First-principles data

r2SCAN predicts that an additional F atom in a-WSi2 (in one cell, at the most stable site, with nearby atoms Si 1.65, Si 2.71, Si 2.72 Å away) (remark: a most stable site has a host atom moved to another place, and a lower one may have been missed; a learned potential made the glass) has a F vibrational frequency (frozen host, lowest of three modes) of 136 cm^-1, a frozen-host F vibrational frequency ν2 (second of three in ascending order) of 277 cm^-1 and a vibration frequency of the stiffest of the three fluorine modes in a static host of 587 cm^-1.
rev-vdW-DF2 gives the F/Mo(100) penetration TS (the most weakly bound atom of an adsorbed layer of 10.1 F atoms/nm² (8 per cell), with the others left on the surface, between its most stable site on the surface and that up to 2.15 Å deep) (remark: the saddle leads to a state with another adatom moved) a F vibrational frequency (lower of two transverse modes, frozen lattice) of 309 cm^-1 and a F vibrational frequency (higher of two transverse modes, frozen lattice) of 454 cm^-1.
rev-vdW-DF2 predicts that the activated complex for fluorine diffusion into the silicon-terminated (10-12) face of TaSi2 (the most weakly bound atom of an adsorbed layer of 9.8 F atoms/nm² (10 per cell), with the others left on the surface, between its most stable site up to 2.15 Å deep and that 2.15 to 4.3 Å deep) (remark: the layer reconstructs the surface, and other reconstructions may be lower; rough, as the saddle is mainly a motion of other atoms; the saddle leads to a state with a displaced host atom) has a F vibrational frequency (lower of two transverse modes, frozen lattice) of 241 cm^-1 and a F vibrational frequency (higher of two transverse modes, frozen lattice) of 275 cm^-1.